DFT results

[RPBE//rev-vdW-DF2] Al(C2H5)2(CH3O) adsorbed on Al-terminated D023-ZrAl3(110) (remark: the same calculation in rev-vdW-DF2 missed its lab check on binding energies; some starts fell apart, so it may be short-lived): ΔG of adsorption at 200 °C and a pressure of 10 Pa, harmonic adsorbate model = 0.62 eV, ΔG of adsorption at 300 °C and a pressure of 10 Pa, harmonic adsorbate model = 0.92 eV, ΔG of adsorption at 400 °C and a pressure of 10 Pa, harmonic adsorbate model = 1.21 eV
[optB88-vdW//rev-vdW-DF2] AlH3 adsorbed on Pt(111) (remark: the same calculation in rev-vdW-DF2 missed its lab check on binding energies): ΔG of adsorption at 200 °C and a pressure of 10 Pa, harmonic adsorbate model = -2.09 eV, ΔG of adsorption at 300 °C and a pressure of 10 Pa, harmonic adsorbate model = -1.84 eV, ΔG of adsorption at 400 °C and a pressure of 10 Pa, harmonic adsorbate model = -1.61 eV
[r²SCAN+rVV10//rev-vdW-DF2] CH3I adsorbed on Mo/Si-terminated tetragonal MoSi2(110) (remark: the same calculation in rev-vdW-DF2 missed its lab check on binding energies): ΔG of adsorption at 200 °C and a pressure of 10 Pa, harmonic adsorbate model = 0.07 eV, ΔG of adsorption at 300 °C and a pressure of 10 Pa, harmonic adsorbate model = 0.29 eV, ΔG of adsorption at 400 °C and a pressure of 10 Pa, harmonic adsorbate model = 0.51 eV
[r²SCAN+rVV10//rev-vdW-DF2] CH3NC(CH3)NCH2_ads on copper (111) (remark: the same calculation in rev-vdW-DF2 missed its lab check on binding energies): ΔG of adsorption at 200 °C and a pressure of 10 Pa, harmonic adsorbate model = -0.61 eV, ΔG of adsorption at 300 °C and a pressure of 10 Pa, harmonic adsorbate model = -0.32 eV, ΔG of adsorption at 400 °C and a pressure of 10 Pa, harmonic adsorbate model = -0.03 eV
[r²SCAN+rVV10//rev-vdW-DF2] Ru(chd)(CO)3 adsorbed on Al/Ru-terminated RuAl(110), chd: 1,3-cyclohexadiene (remark: the same calculation in rev-vdW-DF2 missed its lab check on binding energies; the slab's lower magnetic state isn't used): ΔG of adsorption at 200 °C and a pressure of 10 Pa, harmonic adsorbate model = -2.75 eV, ΔG of adsorption at 300 °C and a pressure of 10 Pa, harmonic adsorbate model = -2.41 eV, ΔG of adsorption at 400 °C and a pressure of 10 Pa, harmonic adsorbate model = -2.08 eV
[rev-vdW-DF2] SiCl2F2 adsorbed on Ni/Si-terminated NiSi(010) (axes b < a < c) (remark: this method missed its lab check on binding energies): ΔG of adsorption at 200 °C and a pressure of 10 Pa, harmonic adsorbate model = 0.88 eV, ΔG of adsorption at 300 °C and a pressure of 10 Pa, harmonic adsorbate model = 1.12 eV, ΔG of adsorption at 400 °C and a pressure of 10 Pa, harmonic adsorbate model = 1.35 eV
[RPBE//rev-vdW-DF2] CF2CCHCCF adsorbed on the Al/Cu-terminated (101) surface of θ-CuAl2 (remark: the same calculation in rev-vdW-DF2 missed its lab check on binding energies): ΔG of adsorption at 200 °C and a pressure of 10 Pa, harmonic adsorbate model = -0.95 eV, ΔG of adsorption at 300 °C and a pressure of 10 Pa, harmonic adsorbate model = -0.63 eV, ΔG of adsorption at 400 °C and a pressure of 10 Pa, harmonic adsorbate model = -0.30 eV
[r²SCAN+rVV10//rev-vdW-DF2] CH3NCH2 surface species on a Mo5Si3(110) slab with silicon termination (remark: the same calculation in rev-vdW-DF2 missed its lab check on binding energies): ΔG of adsorption at 200 °C and a pressure of 10 Pa, harmonic adsorbate model = -1.02 eV, ΔG of adsorption at 300 °C and a pressure of 10 Pa, harmonic adsorbate model = -0.73 eV, ΔG of adsorption at 400 °C and a pressure of 10 Pa, harmonic adsorbate model = -0.44 eV